Calculated properties

LAK ΔSCF on r2SCAN geometries predicts that an O atom (neighbours Ga at 1.81 Å (which has 4 O), Ga at 1.91 Å (6 O), Ga at 1.95 Å (5 O)) in amorphous form of Ga2O3 (pristine, quenched model 5) (remark: not checked against measurements; a learned potential made the glass) has an O 1s core-level binding energy shift relative to the O average in the defect-free film of -0.14 eV. HSE06 ΔSCF on r2SCAN geometries gives an O atom (neighbours Ga at 1.88 Å (which has 4 O), In at 2.05 Å (5 O), In at 2.14 Å (3 O); 2.66 Å from the defect) at an O vacancy with one H 2.3 Å away (charge -1; as H on metal; the missing O was bonded to 3 In; the metals nearest to the vacant site are In at 1.5 Å, In at 1.9 Å, In at 2.3 Å, In at 3.1 Å and In at 3.5 Å) in amorphous InGaZnO_x (In/Ga/Zn molar ratio 10/1/1) (remark: not checked against measurements; a learned potential made the glass; it may ionize in a larger cell; metals trap two of the electrons, and in HSE06 such forms are almost never as stable as charge +1; without the cell's charged background, about 0.2 eV higher per unit of positive charge) an O 1s core-level binding energy shift relative to the O average in the defect-free film of 0.60 eV. HSE06 ΔSCF predicts that an O atom (bonded to 1 H at 0.96 Å, 1 Al at 1.90 Å and 1 In at 2.26 Å; bonded to the added H; 1.2 Å into the amorphous Al2O3 from the interface) at an O vacancy with added 2 H (charge +2; 0.1 Å into the amorphous Al2O3 from the interface) in a stack of amorphous Al2O3 on an amorphous InGaZn4O7 substrate (remark: atoms' shifts narrowly missed their lab check; one small model of the interface; includes a wider rearrangement of the stack; atoms move off their sites) has an O 1s CLS vs. mean BE inside defect-free a-Al2O3 of 1.58 eV. r2SCAN ΔSCF predicts that an O atom (neighbours Ga at 1.82 Å (which has 4 O), Ga at 1.85 Å (4 O), Ga at 1.91 Å (4 O); 2.44 Å from the defect) at an O vacancy (charge +2; the missing O was bonded to 3 Ga; nearest metals Ga at 2.1 Å, Ga at 2.4 Å, Ga at 3.0 Å, Ga at 3.1 Å and Ga at 3.6 Å) in amorphous indium gallium oxide with an atomic In:Ga ratio of 1:5 (remark: not checked against measurements; a learned potential made the glass; includes a lasting rearrangement of the glass; without the cell's charged background, about 0.2 eV higher per unit of positive charge) has an O 1s core-level binding energy shift relative to the O average in the defect-free film of 0.82 eV. r2SCAN ΔSCF on r2SCAN+rVV10 geometries gives an O atom (in C9H17N2O3Zr; bonded to C and O; accepting an H bond from O; one of 2 alike) of the adsorbed product of the step O-Zr(C5H5)(NMe2)2* + O3 → O-Zr(NMe2)2(C5H5O3)* (earlier: ZrCp(NMe2)3 binds at O-H and loses NMe2 as HNMe2) on α-cristobalite SiO2(101) surface with 4.9 single silanol groups per nm² (adsorbed at a surface density of 0.61 × 10¹⁴ per cm²) (remark: not checked against measurements; the product may have lower forms; less sure, as electrons probably drifted into a level that the hole pulls down) an O 1s core-level shift (CLS) from O bonded to O in the free O3 molecule of -2.47 eV and an O 1s final-state shift with respect to O bound to O in gas-phase O3 of -2.22 eV. r2SCAN ΔSCF on HSE06 geometries gives an O atom (bonded to 1 Ga at 1.84 Å, 1 Zn at 2.04 Å and 1 In at 2.16 Å; 2.7 Å from the defect's centre; 1.7 Å into the amorphous InGaZnO4 from the interface) at an O vacancy (charge 0; 3.9 Å into the amorphous InGaZnO4 from the interface) in a stack of amorphous Al2O3 on an amorphous InGaZnO4 substrate (remark: atoms' shifts narrowly missed their lab check; one small model of the interface; includes a wider rearrangement of the stack) an O 1s CLS vs. mean BE inside defect-free a-InGaZnO4 of 0.03 eV. HSE06 ΔSCF on r2SCAN geometries predicts that Y substituting for Zr next to C substituting for O in monoclinic ZrO2 (P21/c) (charge +3, on the O site with 3 Zr at 2.05 to 2.16 Å, atom: O with 1 C at 1.30 Å, 2 Zr at 2.27 to 2.57 Å and 1 Y at 2.29 Å, 1.3 Å from the defect) (remark: such values missed their lab check) has an oxygen 1s core-electron binding energy minus its value at the same site in the defect-free lattice of 3.77 eV and an O 1s binding energy minus its site-averaged value in the defect-free lattice of 3.52 eV. PBEsol ΔSCF on HSE06 geometries predicts that an O atom (bonded to 1 Ga at 1.83 Å, 1 Al at 1.86 Å and 1 In at 2.24 Å; 1.8 Å from the defect's centre; 0.4 Å into the amorphous Al2O3 from the interface) at a Ga dangling bond (backed by two As and one O) (charge +1; 0.8 Å into the In0.5Ga0.5As from the interface) in a stack of Al2O3-covered, cation-terminated In0.5Ga0.5As(001) (remark: atoms' shifts narrowly missed their lab check; one small model of the interface; the alloy is an ordered stand-in) has an O 1s CLS vs. mean BE inside defect-free a-Al2O3 of -0.26 eV, an initial-state contribution to the O 1s core-level shift relative to the mean line position inside defect-free amorphous Al2O3 of 1.29 eV and a ΔBE(O 1s), final-state component, w.r.t. avg. BE inside defect-free a-Al2O3 of -1.55 eV. r2SCAN ΔSCF predicts that an O atom (bonded to 1 W at 1.94 Å and 2 Zr at 2.13 to 2.18 Å; 3.2 Å from the defect's centre; 2.0 Å into the orthorhombic Hf0.5Zr0.5O2 from the electrode's outer plane that the polarization points towards) at interstitial N (in the electrode's outer plane that the polarization points towards) in a stack of orthorhombic Hf0.5Zr0.5O2 between W(001) electrodes with 6.0 more O per nm² (remark: atoms' shifts narrowly missed their lab check; one small model of the interface; the stack has a lower, rebuilt form; atoms move off their sites; the shift's zero is unsure by a few tenths of an eV) has an O 1s XPS shift relative to the mean line of pristine orthorhombic-phase Hf0.5Zr0.5O2, 3 to 5.5 Å from the metal of 0.12 eV. r2SCAN ΔSCF predicts that a hydroxyl's O at interstitial H (charge +1) in amorphous InGaZnO_x (In/Ga/Zn molar ratio 2/3/1) (remark: a learned potential made the glass; without the cell's charged background, about 0.2 eV higher per unit of positive charge; some sites aren't minima in HSE06; some sites include a lasting rearrangement of the glass) has an O 1s XPS binding energy shift from the oxygen average of the defect-free film, mean of the 9 sites coordinated to 1 In and 1 Ga of 1.35 eV, an O 1s XPS binding energy shift from the oxygen average of the defect-free film, mean of the 3 sites coordinated to 1 In and 2 Ga of 1.56 eV and an average O 1s binding energy shift of the 4 O atoms coordinated by 1 In, 1 Ga and 1 Zn, with respect to the O average in the defect-free film of 1.29 eV. LAK ΔSCF on r2SCAN geometries predicts that an O atom (neighbours Zn at 1.92 Å (which has 4 O), Zn at 1.96 Å (3 O), In at 2.12 Å (5 O), Zn at 2.27 Å (3 O); 2.71 Å from the defect) at interstitial H (charge -1; as H on metal; nearest metals Zn at 1.6 Å, Zn at 1.7 Å, In at 3.0 Å, Zn at 3.0 Å and In at 3.1 Å) in amorphous indium zinc oxide with an atomic In:Zn ratio of 1:3 (remark: not checked against measurements; a learned potential made the glass; the structure isn't a minimum in HSE06; usually not the lowest form at this charge; without the cell's charged background, about 0.2 eV higher per unit of positive charge) has an O 1s core-level binding energy shift relative to the O average in the defect-free film of -0.33 eV. HSE06 ΔSCF on r2SCAN geometries predicts that an O atom (neighbours In at 2.14 Å (which has 6 O), In at 2.16 Å (6 O), In at 2.16 Å (6 O), In at 2.20 Å (6 O)) in amorphous form of In2O3 (pristine, quenched model 5) (remark: not checked against measurements; a learned potential made the glass) has an O 1s core-level binding energy shift relative to the O average in the defect-free film of 0.43 eV. PBEsol ΔSCF on HSE06 geometries gives an O atom (bonded to 1 Si at 1.63 Å and 2 Ga at 1.93 to 2.06 Å; 1.8 Å from the defect's centre; 0.6 Å into the amorphous SiO2 from the interface at the metal face (0001) of Al0.25Ga0.75N) at a Ga dangling bond (backed by three N) with added F (charge 0; at the interface at the metal face (0001) of Al0.25Ga0.75N) in a stack of Al0.25Ga0.75N/SiO2 heterostructure formed on the polar surfaces of Al0.25Ga0.75N (remark: atoms' shifts narrowly missed their lab check; one small model of the interface; the passivant doesn't stay bonded at the defect; the defect has rebonded away from its first site) a defect-induced shift in the O 1s binding energy of the same atom of 0.86 eV, an initial-state O 1s binding energy shift relative to the same atom in the defect-free structure of 1.13 eV and a core-hole screening contribution to the O 1s shift with respect to the same atom in the absence of the defect of -0.27 eV. r2SCAN ΔSCF on r2SCAN+rVV10 geometries gives an O atom (in O4Ru; bonded to Ru) of reacted RuO4 (split into O3Ru (on Ga and N) and O (on Ga)) on bare GaN(10-10) (coverage 1.01 per nm²) (remark: not checked against measurements; other products may be lower; less sure, as electrons probably drifted into a level that the hole pulls down) an O 1s core-electron binding energy shift (ΔCEBE) relative to O bound to Ru in an isolated RuO4 molecule of -3.97 eV and a screening contribution to the O 1s binding energy shift with respect to O bound to Ru in gaseous RuO4 of -2.95 eV. HSE06 ΔSCF on r2SCAN geometries predicts that an O atom (of a hydroxyl; neighbours Ga at 1.88 Å (which has 4 O), Zn at 1.96 Å (4 O); H at 0.993 Å; 0.99 Å from the defect) at interstitial H (charge +1; as a hydroxyl; nearest metals Zn at 2.4 Å, Ga at 2.4 Å, Zn at 2.5 Å, Zn at 2.7 Å and Ga at 2.9 Å) in amorphous gallium zinc oxide with an atomic Ga:Zn ratio of 1:2 (remark: a learned potential made the glass; without the cell's charged background, about 0.2 eV higher per unit of positive charge) has an O 1s core-level binding energy shift relative to the O average in the defect-free film of 0.97 eV. r2SCAN ΔSCF gives an O atom (bonded to 3 Al at 1.78 to 1.84 Å; 4.8 Å into the amorphous Al2O3 from the electrode's outer plane) in a stack of a-Al2O3 between platinum (111) contacts (remark: atoms' shifts narrowly missed their lab check; one small model of the interface; the shift's zero is unsure by a few tenths of an eV) an EB − ⟨EB⟩ for O 1s (average taken in amorphous Al2O3, 3–5.5 Å from the metal) of 0.21 eV.